Simulation summary

ordered Ba<sub>0.25</sub>Sr<sub>0.75</sub>LiSb (C2/m, #12)
functional: r2SCAN
density: 4.340 g/cm³
mean distance to the nearest neighbour: 3.017 Å
lattice constant a: 19.24 Å
lattice constant b: 4.830 Å
lattice constant c: 8.367 Å
β of the conventional cell: 115.8 °

ZrMo2C (Cmmm)
functional: r2SCAN
density: 8.184 g/cm³
mean distance to the nearest neighbour: 2.165 Å
lattice constant a: 4.651 Å
lattice constant b: 8.383 Å
lattice constant c: 3.072 Å
mean distance from the Mo site to its 2 nearest neighbours: 2.111 Å

Sr<sub>4</sub>SnPbO<sub>8</sub> (C2/m, #12)
functional: PBEsol
density: 6.206 g/cm³
mean distance to the nearest neighbour: 2.167 Å
lattice constant a: 12.36 Å
lattice constant b: 5.811 Å
lattice constant c: 5.995 Å
β of the conventional cell: 90.20 °

SrNb<sub>2</sub>Au<sub>2</sub> (I4/mmm, #139)
functional: r2SCAN
remark: doubtful
density: 10.01 g/cm³

Sc<sub>2</sub>AuAl (P4/mmm, #123)
functional: r2SCAN
density: 6.665 g/cm³
mean distance to the nearest neighbour: 2.926 Å
lattice constant a: 3.314 Å
lattice constant c: 7.122 Å
mean distance from the Au site to its 8 nearest neighbours: 2.909 Å

Y6Ge2TeSe3 (C2)
functional: r2SCAN
density: 5.656 g/cm³
mean distance to the nearest neighbour: 2.880 Å
lattice constant a: 7.190 Å
lattice constant b: 12.56 Å
lattice constant c: 7.181 Å
β of the conventional cell: 109.2 °

GaIn2BAs4 (P3m1)
functional: r2SCAN
density: 5.430 g/cm³
mean distance to the nearest neighbour: 2.389 Å
lattice constant a: 4.001 Å
lattice constant c: 13.45 Å
mean distance from the In site to its 4 nearest neighbours: 2.572 Å

GeO (P6<sub>3</sub>mc, #186)
functional: r2SCAN+rVV10
density: 4.667 g/cm³
mean distance to the nearest neighbour: 1.920 Å
lattice constant a: 3.651 Å
lattice constant c: 10.93 Å
mean distance from the Ge site to its 4 nearest neighbours: 2.111 Å

CuAl<sub>2</sub> (Cmcm, #63)
functional: r2SCAN
density: 4.568 g/cm³
mean distance to the nearest neighbour: 2.669 Å
lattice constant a: 3.771 Å
lattice constant b: 11.65 Å
lattice constant c: 3.889 Å
mean distance from the Cu site to its 12 nearest neighbours: 2.716 Å
expt.: CuAl2 (θ, tetragonal, I4/mcm): density = 4.34 g/cm³

LiLuNiSn (F-43m, #216), (001) in-plane biaxial strain of -1%
functional: HSE06
density: 9.061 g/cm³
mean distance to the nearest neighbour: 2.776 Å
shortest distance from Sn to its first shell of neighbours: 2.776 Å
longest distance from Sn to its first shell of neighbours: 2.776 Å
strain normal to the (001) plane: 0.717 %

Nb3AsP2 (P-6m2)
functional: r2SCAN
density: 6.959 g/cm³
mean distance to the nearest neighbour: 2.556 Å
lattice constant a: 3.363 Å
lattice constant c: 10.12 Å
mean distance from the Nb site to its 6 nearest neighbours: 2.573 Å

ScGeO (P4/nmm)
functional: r2SCAN
density: 5.180 g/cm³
mean distance to the nearest neighbour: 2.401 Å
lattice constant a: 2.979 Å
lattice constant c: 9.653 Å
mean distance from the Ge site to its first shell of neighbours: 2.887 Å

SrCaAlNbO<sub>6</sub> (F-43m, #216)
functional: HSE06
density: 4.972 g/cm³
mean distance to the nearest neighbour: 2.068 Å
lattice constant a: 7.714 Å
mean distance from Sr to its 12 nearest neighbours: 2.728 Å
mean distance from Ca to its 12 nearest neighbours: 2.728 Å

In<sub>5</sub>BiS<sub>2</sub>Se<sub>2</sub>Te<sub>5</sub> (Cm, #8)
functional: r2SCAN+D3(BJ)
density: 6.080 g/cm³
mean distance to the nearest neighbour: 2.703 Å
lattice constant a: 21.58 Å
lattice constant b: 4.132 Å
lattice constant c: 10.46 Å
β of the conventional cell: 105.8 °

FrScTe<sub>2</sub> (P6<sub>3</sub>/mmc, #194)
functional: r2SCAN
density: 5.861 g/cm³
mean distance to the nearest neighbour: 3.196 Å
lattice constant a: 4.364 Å
lattice constant c: 17.98 Å
mean distance from the Te site to its 3 nearest neighbours: 2.979 Å

CoGaSn (F-43m)
functional: r2SCAN
density: 8.087 g/cm³
mean distance to the nearest neighbour: 2.546 Å
lattice constant a: 5.879 Å
mean distance from the Co site to its 8 nearest neighbours: 2.546 Å

CoNi<sub>2</sub>In<sub>2</sub> (P3m1, #156)
functional: PBEsol
density: 8.863 g/cm³
mean distance to the nearest neighbour: 2.469 Å
lattice constant a: 4.065 Å
lattice constant c: 5.314 Å
mean distance from the Ni site to its first shell of neighbours: 2.608 Å

ordered Hf<sub>0.5</sub>Zr<sub>0.5</sub>MnFeP<sub>2</sub> (C222, #21)
functional: r2SCAN
density: 8.001 g/cm³
mean distance to the nearest neighbour: 2.322 Å
lattice constant a: 5.340 Å
lattice constant b: 8.960 Å
lattice constant c: 5.337 Å
mean distance from Zr to its 16 nearest neighbours: 2.920 Å

Pd<sub>2</sub>Cu<sub>3</sub>In<sub>3</sub> (P-62m, #189)
functional: r2SCAN
density: 9.348 g/cm³
mean distance to the nearest neighbour: 2.646 Å
lattice constant a: 6.852 Å
lattice constant c: 3.268 Å
mean distance from the Cu site to its 12 nearest neighbours: 2.895 Å

Al3InO4 (Amm2)
functional: HSE06
density: 3.861 g/cm³
mean distance to the nearest neighbour: 1.931 Å
lattice constant a: 5.060 Å
lattice constant b: 5.060 Å
lattice constant c: 8.729 Å
mean distance from In to its 4 nearest neighbours: 2.221 Å

GdCo2IrPt2 (Imma)
functional: PBEsol
density: 15.04 g/cm³
mean distance to the nearest neighbour: 2.597 Å
lattice constant a: 8.544 Å
lattice constant b: 8.681 Å
lattice constant c: 5.106 Å
mean distance from Ir to its 8 nearest neighbours: 2.567 Å

Sc<sub>3</sub>In<sub>4</sub>Si<sub>2</sub> (P-62m, #189)
functional: r2SCAN
density: 5.688 g/cm³
mean distance to the nearest neighbour: 2.769 Å
lattice constant a: 7.364 Å
lattice constant c: 4.043 Å
mean distance from the In site to its first shell of neighbours: 3.099 Å

Na<sub>3</sub>AuC<sub>4</sub>N<sub>4</sub> (R3c, #161)
functional: r2SCAN
density: 3.163 g/cm³
mean distance to the nearest neighbour: 1.563 Å
lattice constant a: 9.428 Å
lattice constant c: 15.14 Å
mean distance from the Na site to its 8 nearest neighbours: 2.714 Å

ScPd<sub>2</sub>Mg<sub>2</sub> (P-3m1, #164)
functional: r2SCAN
density: 5.228 g/cm³
mean distance to the nearest neighbour: 2.731 Å
lattice constant a: 4.515 Å
lattice constant c: 5.514 Å
mean distance from the Mg site to its 11 nearest neighbours: 3.002 Å

Hg<sub>2</sub>Zn<sub>3</sub>CdSe<sub>6</sub> (P1, #1)
functional: HSE06
density: 6.289 g/cm³
mean distance to the nearest neighbour: 2.517 Å
lattice constant a: 7.260 Å
lattice constant b: 7.260 Å
lattice constant c: 7.269 Å
mean distance from Zn to its 4 nearest neighbours: 2.485 Å

Mn<sub>3</sub>Pt<sub>2</sub> (P4/mmm, #123)
functional: PBEsol
remark: not the ground state; doubtful
density: 13.54 g/cm³
mean distance to the nearest neighbour: 2.606 Å
lattice constant a: 2.813 Å
lattice constant c: 17.20 Å
mean distance from the Pt site to its first shell of neighbours: 2.774 Å

YHfAs (P4/nmm)
functional: r2SCAN
density: 8.622 g/cm³
mean distance to the nearest neighbour: 2.922 Å
lattice constant a: 4.097 Å
lattice constant c: 7.857 Å
mean distance from the Hf site to its 8 nearest neighbours: 2.892 Å

VRhSb (F-43m, #216)
functional: r2SCAN
density: 8.274 g/cm³
mean distance to the nearest neighbour: 2.619 Å
lattice constant a: 6.048 Å
mean distance from the V site to its 4 nearest neighbours: 2.619 Å

HfFe<sub>5</sub> (F-43m, #216), +2.4% uniaxial strain parallel to [110]
functional: r2SCAN
density: 9.396 g/cm³
mean distance to the nearest neighbour: 2.542 Å
shortest distance from Fe to its first shell of neighbours: 2.406 Å
longest distance from Fe to its first shell of neighbours: 2.996 Å
mean transverse strain: -0.591 %

TiCu<sub>3</sub> (Pm-3m, #221)
functional: r2SCAN
density: 7.564 g/cm³
mean distance to the nearest neighbour: 2.645 Å
lattice constant a: 3.741 Å
mean distance from the Cu site to its 12 nearest neighbours: 2.645 Å

CuSiSO<sub>2</sub> (Pmc2<sub>1</sub>, #26)
functional: rVV10
density: 3.493 g/cm³
mean distance to the nearest neighbour: 1.829 Å
lattice constant a: 2.957 Å
mean distance from O to its nearest neighbour: 1.651 Å
mean distance from S to its nearest neighbour: 2.211 Å

ScPtAg (I4mm, #107)
functional: r2SCAN
density: 10.86 g/cm³
mean distance to the nearest neighbour: 2.788 Å
lattice constant a: 3.461 Å
lattice constant c: 8.877 Å
mean distance from the Pt site to its 10 nearest neighbours: 2.870 Å